Computed values

When P(Al) in sapphire (Al2O3) (charge -2, atom: Al with 6 O at 1.82 to 2.35 Å, 2.5 Å from the defect) is calculated with HSE06 ΔSCF on r2SCAN geometries (remark: such values missed their lab check, which had only other elements), the core-level Al 2p binding-energy shift (relative to the perfect crystal) is -0.69 eV.